Within transition-state theory on r2SCAN+rVV10, RuO4 adsorbed on a full inhibitor layer of butylphosphonic acid (bound by BuPO3H2 → PC4H10O3* + ½ H2; 5.6 per nm²) on clean TiN(100) (surface cell area 1.78 nm², p = 10 Pa) (remark: not checked against measurements; the adsorbed precursor is ionized, so this holds only at about one per cell; with estimated vibrations) is found to have a log10 of the equilibrium fractional coverage by the intact molecule, ignoring reactions (250 °C) of -4.1.
Within transition-state theory on rev-vdW-DF2//r2SCAN+rVV10, bis(cyclopentadienyl)dimethylhafnium adsorbed on bare Cu(111) (0.88 nm² cell, gas at 10 Pa) (remark: this method missed its lab check on desorption) is found to have a log10 of the equilibrium fractional coverage by the intact molecule, ignoring reactions (250 °C) of -7.2.
Bis(ethylcyclopentadienyl)ruthenium adsorbed on a full inhibitor layer of HCOOH (bound by HCOOH + OH* → CHO2* + H2O; 4.1 per nm²) on amorphous SiO2 with 4.1 OH per nm² (1.45 nm² cell, gas at 10 Pa) was studied in transition-state theory on rev-vdW-DF2//r2SCAN+rVV10 (remark: not checked against measurements; one patch of a glass that a learned potential made; the slab has a lower form; with estimated vibrations), where its log10 of the equilibrium fractional coverage by the intact molecule, ignoring reactions (250 °C) equals -8.2.
Tetrakis(dimethylamido)hafnium adsorbed on a full inhibitor layer of trimethoxy(propyl)silane (bound by Si(nPr)(OMe)3 + H* → SiC5H13O2* + CH4O; 2.5 per nm²) on a-HfO2 with a surface OH coverage of 6.7 per nm² (surface cell area 1.19 nm², p = 10 Pa) was studied in transition-state theory on optB88-vdW//r2SCAN+rVV10 (remark: not checked against measurements; one patch of a glass that a learned potential made; with estimated vibrations), where its log10 of the equilibrium fractional coverage by the intact molecule, ignoring reactions (250 °C) equals -7.3.
Within transition-state theory on ωB97M-V//r2SCAN+rVV10, tetrakis(tert-butoxo)hafnium adsorbed on hydroxylated m-ZrO2(-111) surface (4.5 bridging OH/nm²) (surface cell area 1.33 nm², p = 10 Pa) (remark: not checked against measurements; includes a rearrangement of the surface) is found to have a log10 of the equilibrium fractional coverage by the intact molecule, ignoring reactions (250 °C) of 0.0.
Within transition-state theory on ωB97M-V//r2SCAN+rVV10, bis(ethylcyclopentadienyl)ruthenium adsorbed on a full inhibitor layer of butyltrihydroxysilane (bound by Si(nBu)(OH)3 + NH2* → SiC4H11O3* + NH3; 3.4 per nm²) on amorphous Si3N4 with surface densities of 4.3 NH2 and 4.3 NH per nm² (surface cell area 1.16 nm², p = 10 Pa) (remark: not checked against measurements; one patch of a glass that a learned potential made; the slab has a lower form; with estimated vibrations) is found to have a log10 of the equilibrium fractional coverage by the intact molecule, ignoring reactions (250 °C) of -4.3.
Within transition-state theory on rev-vdW-DF2//r2SCAN+rVV10, HfCl4 adsorbed on a full inhibitor layer of aniline (bound by aniline + OH* → C6H6N* + H2O; 4.5 per nm²) on amorphous Al2O3 with 7.2 OH per nm² (1.11 nm² cell, gas at 10 Pa) (remark: not checked against measurements; one patch of a glass that a learned potential made; the slab has a lower form; with estimated vibrations) is found to have a log10 of the equilibrium fractional coverage by the intact molecule, ignoring reactions (250 °C) of -10.5.
Within transition-state theory on rev-vdW-DF2//r2SCAN+rVV10, (diisopropylamino)silane adsorbed on bare Mo(110) surface (surface cell area 1.12 nm², p = 10 Pa) (remark: this method missed its lab check on desorption) is found to have a log10 of the equilibrium fractional coverage by the intact molecule, ignoring reactions (250 °C) of 0.0.
Tetrakis(dimethylamido)titanium adsorbed on a full inhibitor layer of acetic acid (bound by AcOH + OH* → C2H3O2* + H2O; 4.1 per nm²), less one molecule per cell, on a-TiO2 with a surface OH coverage of 4.1 per nm² (surface cell area 1.46 nm², p = 10 Pa) was studied in transition-state theory on r2SCAN+rVV10 (remark: not checked against measurements; one patch of a glass that a learned potential made; with estimated vibrations), where its log10 of the equilibrium fractional coverage by the intact molecule, ignoring reactions (250 °C) equals -7.9.
Tricarbonyl(trimethylenemethane)ruthenium adsorbed on a full inhibitor layer of (dimethylamino)trimethylsilane (bound by SiMe3(NMe2) + H* → SiC3H9* + C2H7N; 2.5 per nm²) on OH-terminated disordered RuO2 layer on Ru(0001) at 3.8 OH/nm², modelling native ruthenium oxide (surface cell area 1.57 nm², p = 10 Pa) was studied in transition-state theory on r2SCAN+rVV10 (remark: not checked against measurements; one patch of a glass that a learned potential made; with estimated vibrations), where its log10 of the equilibrium fractional coverage by the intact molecule, ignoring reactions (250 °C) equals -9.3.
Within transition-state theory on rev-vdW-DF2//r2SCAN+rVV10, (ethylcyclopentadienyl)(pyrrolyl)ruthenium adsorbed on a full inhibitor layer of butanethiol (bound by BuSH → C4H9S* + ½ H2; 5.7 per nm²) on bare Ru(0001) surface (surface cell area 1.57 nm², p = 10 Pa) (remark: not checked against measurements; with estimated vibrations) is found to have a log10 of the equilibrium fractional coverage by the intact molecule, ignoring reactions (250 °C) of -10.6.
Mo(CO)6 adsorbed on a full inhibitor layer of benzenethiol (bound by PhSH → C6H5* + S* + ½ H2; 2.0 per nm²) on bare W(110) (1.48 nm² cell, gas at 10 Pa) was studied in transition-state theory on optB88-vdW//r2SCAN+rVV10 (remark: not checked against measurements; with estimated vibrations), where its log10 of the equilibrium fractional coverage by the intact molecule, ignoring reactions (250 °C) equals -9.0.
Within transition-state theory on optB88-vdW//r2SCAN+rVV10, tetrakis(dimethylamido)hafnium adsorbed on bare WC(0001), ending in W (0.88 nm² cell, gas at 10 Pa) (remark: not checked against measurements) is found to have a log10 of the equilibrium fractional coverage by the intact molecule, ignoring reactions (250 °C) of 0.0.
MoOF4 adsorbed on bare Co(0001) surface (surface cell area 0.84 nm², p = 10 Pa) was studied in transition-state theory on rev-vdW-DF2//r2SCAN+rVV10 (remark: this method missed its lab check on desorption; the adsorbed molecule has a nearly broken bond), where its log10 of the equilibrium fractional coverage by the intact molecule, ignoring reactions (250 °C) equals -3.1.
Within transition-state theory on r2SCAN+rVV10, MoO2Cl2 adsorbed on a full inhibitor layer of (dimethylamino)trimethylsilane (bound by SiMe3(NMe2) + H* → SiC3H9* + C2H7N; 3.9 per nm²), less one molecule per cell, on a-Ta2O5 with a surface OH coverage of 4.7 per nm² (surface cell area 1.27 nm², p = 10 Pa) (remark: not checked against measurements; one patch of a glass that a learned potential made; the slab has a lower form; with estimated vibrations) is found to have a log10 of the equilibrium fractional coverage by the intact molecule, ignoring reactions (400 °C) of -7.4.
Dicarbonyl(cyclopentadienyl)(ethyl)ruthenium adsorbed on AlN(0001) with 75% of the surface Al atoms bearing NH2 and 25% bearing NH3 (surface cell area 1.00 nm², p = 10 Pa) was studied in transition-state theory on optB88-vdW//r2SCAN+rVV10 (remark: not checked against measurements; the polar slab has an unscreened field), where its log10 of the equilibrium fractional coverage by the intact molecule, ignoring reactions (250 °C) equals -7.4.